First-principles data

Q: What does HISS give for PdSbAs in Pmn2_1, orthorhombic (+1.6% biaxial strain parallel to (001))?
A: The lowest ω_opt(Γ) (< 0 if imaginary) is 85.47 1/cm.

Q: What does DFT-PBEsol give for B5PAs2Sb2 in Imm2?
A: The direction-averaged hole mass mh (harmonic mean) is 0.235 m_e, the shear modulus (VRH average) is 113.1 GPa, the Hill-averaged Young's modulus is 262.6 GPa, the νH is 0.161 and the Vickers hardness (empirical model) is 17.07 GPa.

Q: What does DFT (LDA) give for AuInS2 in Pmn2_1, orthorhombic (remark: doubtful: it includes the strain energy of another functional's geometry)?
A: The ΔHf is -0.29 eV atom⁻¹.

Task: estimate the r²SCAN+SOC result for Zr2TaRu6In3 in Cmmm, orthorhombic.
Answer: D(E) averaged from about 0.4 eV below to about 0.4 eV above EF 0.478 states/eV per atom

Task: estimate the BEEF-vdW result for LaSc2NO2 in P-3m1.
Answer: average volume per atom 13.2 Å^3/atom

Task: estimate the HISS result for ZrSc2Pt3Pd3In3 in Imm2, orthorhombic (+1% biaxial strain parallel to (100)).
Answer: D(E) averaged from about 0.4 eV below to about 0.4 eV above EF 0.379 states/eV per atom, energy relative to the unstrained structure 2.512 meV atom⁻¹ and ⟨σ∥⟩ (tension positive) 2.278 GPa

Q: What does HLE17 give for Sb3GaS4Te2 in Cm, monoclinic?
A: The calculated band gap is 1.00 eV.

Task: estimate the optB88-vdW+U result for BaHfV2O8 in P-3m1, trigonal.
Answer: calculated Eg (direct) 3.326 eV

Q: What does DFT-r2SCAN give for AgCu2AsO4 in I-42m, tetragonal?
A: The lowest ω_opt(Γ) (< 0 if imaginary) is -106.6 1/cm.

Q: What does DFT-r2SCAN give for AlSc2Zr in P4/mmm, tetragonal (with the lattice vectors of MgSc2Zr)?
A: The electron-phonon resistivity at 300 K is 67.7 micro-ohm cm.

Q: What does DFT-r2SCAN give for KRbTlI3 in C2/c, monoclinic?
A: The K–neighbour distance averaged over the 6 closest atoms is 3.562 Å and the Rb–neighbour distance averaged over the 6 closest atoms is 3.647 Å.

Task: estimate the DFT-r2SCAN result for CdSrMgMoO6 in F-43m.
Answer: average volume per atom 12.0 Å^3/atom

Task: estimate the SCAN+rVV10 result for TaRuBi in F-43m, cubic.
Answer: calculated band gap 0.83 eV

Task: estimate the PET-OMat-S (machine-learned potential) result for Pd3RhCo6 in Amm2, orthorhombic.
Answer: B0 175 GPa

Task: estimate the PET-OMAD-S (machine-learned potential) result for Al4BP5 in R3m, rhombohedral (remark: without LO-TO splitting).
Answer: ω_max(Γ) 699 1/cm

Q: What does B3PW91 give for Rb2TiBr2Cl4 in I4/mmm (remark: doubtful: it includes the strain energy of another functional's geometry)?
A: The ΔE_mix vs. Fm-3m Rb2TiBr6 and Fm-3m Rb2TiCl6 is 1.362 meV atom⁻¹.

Task: estimate the DFT-r2SCAN result for Sr2TiRuO6 in I4/m (at 10 GPa).
Answer: magnetic moment 0.20 μ_B/atom

Task: estimate the DFT-r2SCAN result for elpasolite Cs2KCuF6 (-0.8% biaxial strain parallel to (111)).
Answer: lowest ω_opt(Γ) (< 0 if imaginary) 68.20 1/cm

Task: estimate the LDA (VWN) result for YLa in P-3m1, trigonal (remark: doubtful).
Answer: D(E) averaged from about 0.2 eV below to about 0.2 eV above EF 2.021 states/eV per atom and average electron speed at the Fermi level 1.904 10⁵ m/s

Task: estimate the PET-MAD-S 1.6 (machine-learned potential) result for NaAlSiO4 in I-4, tetragonal (remark: without LO-TO splitting).
Answer: ω_max(Γ) 960 1/cm

Task: estimate the DFT-HSE06 result for Zn2SnPbSb4 in I-4, tetragonal.
Answer: D(E) averaged from about 0.4 eV below to about 0.4 eV above EF 0.047 states/eV per atom and ΔE_mix vs. I-42d ZnSnSb2 and I-42d ZnPbSb2 0.706 meV atom⁻¹

Task: estimate the DFT-r2SCAN result for IrAsS in P213 (on the lattice of IrSbS).
Answer: avg. NN distance rNN 2.442 Å and average As-site bond length (4 nearest neighbors) 2.496 Å

Task: estimate the DFT-PBEsol result for BeMg3S2Se2 in R3m, rhombohedral.
Answer: calculated Eg (direct) 2.622 eV

Task: estimate the DFT-r2SCAN result for Cs2TeN2 in R-3m, rhombohedral.
Answer: conduction-band effective mass 1.24 m_e

Task: estimate the r²SCAN+rVV10 result for Ti2Ni5Pd in I4/mmm, tetragonal.
Answer: average volume per atom 11.9 Å^3/atom

Task: estimate the rVV10+SOC result for MgTlBiCl6 in P312, trigonal (remark: doubtful: it relaxed to a cell whose proportions differ from the given one's by over 8%).
Answer: ΔHf -1.42 eV atom⁻¹

Task: estimate the PET-OMat-S (machine-learned potential) result for RbKTe in P4/nmm, tetragonal.
Answer: C44 5.74 GPa, νH 0.285, speed of sound (longitudinal, polycrystalline) 2.548 km s⁻¹, aggregate shear-wave velocity VS 1.397 km s⁻¹ and Debye temperature ΘD from the average sound velocity 129.6 K

Q: What does DFT-PBEsol give for LaNiSb in F-43m, cubic (with the lattice vectors of LuNiSb)?
A: The largest local spin magnetic moment μ_spin is 0.000 Bohr magnetons.

Task: estimate the DFT-PBEsol result for Rb2MgCl2Br2 in I4/mmm, tetragonal.
Answer: B0 21 GPa

Q: What does DFT-r2SCAN give for In2AlPSb2 in I-4m2, tetragonal?
A: The ΔHf is -0.26 eV atom⁻¹.

Task: estimate the r²SCAN+rVV10 result for Sc3In2Al2N7 in R-3m, rhombohedral (biaxially strained by +2% in the (0001) plane, cell otherwise fixed).
Answer: calculated band gap 1.13 eV

Q: What does SG4 give for Y6WO12 in R-3, rhombohedral (+3% biaxial strain parallel to (11-20))?
A: The calculated Eg (direct) is 3.277 eV.